Relaxed structures from a DFT study of Mg on Hf's site next to S on O's site in HfO2 (P21/c); on the O site with 3 Hf at a mean 2.08 Å

They can include metastable forms, forms that only their symmetry keeps from distorting, and reference structures, such as a clean host or a free molecule. Many lattices were held, and may come from another functional. Learned potentials proposed many of the starting structures, and made any amorphous part.

A supercell with the defect (47 Hf, 1 Mg, 95 O and 1 S atoms, charge -1, net moment 1 μB), relaxed in HSE06:
144
Lattice="-4.2489 10.3633 -5.2169 4.2489 10.3633 5.2169 11.0918 -5.1816 -5.2374" pbc="T T T"
Hf 7.727 5.415 -9.009
O 6.161 6.517 -7.919
O 6.657 3.854 -7.748
O 6.651 9.029 -7.713
O 8.477 6.053 -7.079
O 8.459 0.881 -7.046
O 3.369 6.017 -7.023
O 8.482 11.248 -7.032
Hf 5.103 4.957 -6.759
Hf 5.088 10.143 -6.757
Hf 7.298 2.389 -6.325
Hf 2.221 7.502 -6.292
Hf 7.305 7.545 -6.327
O 9.016 3.477 -6.055
O -1.064 8.466 -6.088
O 8.986 -1.708 -6.032
O 3.92 3.441 -6.014
O 3.924 8.621 -6.039
O 9.016 8.647 -6.033
O 10.837 1.305 -5.365
O 10.835 6.44 -5.363
O 5.751 11.624 -5.353
O 10.857 11.606 -5.351
O 10.67 -3.95 -5.251
O 5.738 1.265 -5.338
O 0.652 6.392 -5.313
O 5.741 6.43 -5.337
O 0.678 11.601 -5.322
O 6.22 3.925 -5.119
O 1.161 9.084 -5.103
O 6.218 9.106 -5.111
O 8.048 1.737 -4.435
O 2.949 6.883 -4.415
O 8.051 6.891 -4.439
O 2.96 12.086 -4.416
O 8.05 12.083 -4.432
O -2.214 12.206 -4.325
Hf 9.766 -2.397 -4.155
Hf 9.773 2.82 -4.166
Hf 9.764 7.981 -4.156
Hf 9.763 13.182 -4.166
Hf 4.642 2.794 -4.129
Hf -0.463 7.966 -4.141
Hf 4.657 7.98 -4.147
Hf -0.441 13.221 -4.147
Hf 4.67 13.168 -4.15
Hf 6.899 0.221 -3.715
Hf 11.966 0.236 -3.701
Hf 1.743 5.363 -3.674
Hf 6.874 5.394 -3.708
Hf 12.001 5.392 -3.705
Hf 1.77 10.591 -3.685
Hf 6.878 10.579 -3.712
Hf 11.97 10.577 -3.712
Hf 6.868 15.765 -3.703
O -1.618 9.509 -3.469
O 8.595 -0.848 -3.422
O 3.487 4.312 -3.416
O 8.591 4.319 -3.428
O 3.486 9.492 -3.428
O 8.584 9.481 -3.415
O 3.503 14.682 -3.426
O 8.583 14.671 -3.417
O 5.319 11.693 -2.753
O 5.301 1.307 -2.71
O 10.418 1.347 -2.742
O 0.184 6.528 -2.721
O 5.331 6.528 -2.737
O 10.414 6.514 -2.739
O 0.205 11.708 -2.728
O 10.403 11.702 -2.737
O 5.301 16.868 -2.718
O 5.848 -1.382 -2.522
O 5.796 3.835 -2.512
O 0.614 3.884 -2.522
O 10.894 3.85 -2.518
O 0.677 9.037 -2.509
O 5.79 9.026 -2.502
O 10.886 9.028 -2.511
O 0.671 14.215 -2.504
O 5.795 14.197 -2.501
O 7.61 0.861 -1.81
O 2.502 6.063 -1.818
O 7.618 6.055 -1.809
O 12.723 6.056 -1.822
O 2.508 11.234 -1.815
O 7.614 11.23 -1.812
O 2.484 16.356 -1.79
Hf 4.218 10.141 -1.552
Hf -0.905 10.162 -1.555
Hf 4.39 -0.301 -1.484
Hf -0.922 4.968 -1.526
Hf 4.232 4.975 -1.531
Hf 9.341 4.972 -1.543
Hf 9.333 10.153 -1.536
Hf -0.899 15.33 -1.524
Hf 4.223 15.307 -1.522
S 2.157 0.673 -1.1
Hf 6.459 2.385 -1.085
Hf 11.576 2.397 -1.1
Hf 1.319 7.563 -1.096
Hf 6.445 7.553 -1.092
Hf 11.549 7.555 -1.094
Hf 1.322 12.737 -1.083
Hf 6.446 12.739 -1.093
Hf 1.348 17.906 -1.092
Mg 1.308 2.867 -0.931
O 3.132 3.548 -0.751
O 8.182 3.454 -0.824
O 13.277 3.49 -0.818
O 3.047 8.645 -0.807
O 8.138 8.667 -0.78
O 3.051 13.804 -0.809
O 4.896 11.61 -0.18
O 4.885 6.444 -0.117
O 9.958 6.448 -0.122
O 5.434 3.93 0.118
O 10.477 3.939 0.098
O 0.238 9.122 0.102
O 5.344 9.109 0.097
O 10.447 9.123 0.1
O 0.234 14.282 0.109
O 5.362 14.257 0.106
O 0.243 19.415 0.106
O 0.145 4.028 0.156
O 2.061 6.895 0.791
O 7.175 6.929 0.82
O 12.237 6.94 0.818
O 2.045 12.085 0.788
O 2.063 17.266 0.813
O 7.161 12.073 0.854
Hf 3.764 7.979 1.09
Hf 8.889 8.008 1.092
Hf 3.785 13.158 1.104
Hf 6.025 5.396 1.527
Hf 5.935 10.553 1.451
O 2.605 4.331 1.821
O 2.587 9.457 1.817
O 2.569 14.659 1.805
O 7.724 9.548 1.872
O 4.337 11.575 2.313
O 4.444 6.505 2.494
O 4.939 8.987 2.691
Hf 3.418 10.219 3.703
